First-principles data

Formula  Symmetry  Theory  Remark  Result
Ni6CuZn2 intermetallic  #12  r2SCAN  metallic, and in good metals electrons carry most of the heat  K/μ 2.40; longitudinal wave speed cL 5.69 km/s; S-wave velocity VS 2.94 km/s; average sound speed v_avg 3.30 km/s; Debye temp. 441 K; κph,min 1.3 W m-1 K-1
V2Mn4Ga3C3  C2/c  r2SCAN  -  PDOS(EF) of vanadium 3d orbitals per eV per atom of V 0.78; PDOS(EF) of manganese 3d orbitals per eV per atom of Mn 0.69; PDOS(EF) of gallium 4s orbitals per eV per atom of Ga 0.022; PDOS(EF) of gallium 4p orbitals per eV per atom of Ga 0.24; PDOS(EF) of carbon 2p orbitals per eV per atom of C 0.083